Calculated properties

- orthorhombic MoPdPt (space group Cmmm, #65): r2SCAN meta-GGA Debye temperature from elastic wave velocities 365.8 K
- rhombohedral MgMnCo2 (space group R-3m, #166), on the lattice of MgMnRh2: DFT (PBEsol) (remark: doubtful) Debye temperature from elastic wave velocities 372.2 K
- monoclinic LiScNbCoCu2Al3 (space group Pm, #6): r2SCAN meta-GGA Debye temperature from elastic wave velocities 408.1 K
- monoclinic Na2AlVO4 (space group P2/m, #10): MACE-MPA-0 (machine-learned potential) (remark: not the ground state) Debye temperature from elastic wave velocities 669.0 K
- orthorhombic HfTa2Co3Zn6 (space group Cmm2, #35): DFT (PBEsol) Debye temperature from elastic wave velocities 335.2 K
- orthorhombic HfTiCu (space group Cmmm, #65): DFT (PBEsol) Debye temperature from elastic wave velocities 320.4 K
- CrNiSn (space group F-43m): DFT (PBEsol) (remark: not the ground state) Debye temperature from elastic wave velocities 319.2 K
- tetragonal Be2Cd3SSe4 (space group I-4m2, #119): DFT (PBEsol) Debye temperature from elastic wave velocities 247.6 K
- monoclinic Ag2CaCl4 (space group C2/m, #12), on the lattice of Ag2CaBr4: DFT (PBEsol) Debye temperature from elastic wave velocities 139.9 K
- triclinic Zr6RuS (space group P-1, #2): DFT (PBEsol) Debye temperature from elastic wave velocities 313.6 K
- monoclinic La4SbP2Te (space group P2/m, #10): HSE06 hybrid DFT Debye temperature from elastic wave velocities 277.0 K
- trigonal SnSi3CGe3 (space group P3m1, #156): GFN1-xTB (tight binding) Debye temperature from elastic wave velocities 334.6 K